PBEsol predicts that the (001) surface of iridarsenite (IrAs2) [P21/c] (5.7 Å film) has a work function of 4.8 eV.